With rev-vdW-DF2, we obtain for Ga4SeS3 (space group C2/m) (C2/m order with 50% unlike pairs) a hole mass (harmonic mean over directions) of 0.325 m_e and an energy relative to the Cm order of -1.765 meV/atom.